crystal; system; functional; remark; log10 of the net rate per site in s⁻¹, ignoring competing reactions (150 °C); log10 of the net rate per site in s⁻¹, ignoring competing reactions (250 °C); log10 of the net rate per site in s⁻¹, ignoring competing reactions (350 °C); log10 of the net rate per site in s⁻¹, ignoring competing reactions (450 °C)
a-HfO2 (OH coverage 6.7 nm⁻²) after Ru(dmbd)(CO)3(g) → Ru(dmbd)(CO)2(ads) + CO(g); reaction Ru(dmbd)(CO)2* + H2 → Ru(dmbd)(CO)(H2)* + CO, 10 Pa gas pressure, 1.19 nm² cell; transition-state theory on optB88-vdW//r²SCAN+rVV10; "not checked against measurements; a higher saddle may lie on the way; one patch of a glass that a learned potential made; the ligand could probably leave far faster unaided; the precursor's own reaction is doubtful; the saddle covers only part of the step; with estimated vibrations"; -11.7; -8.4; -6.2; -4.6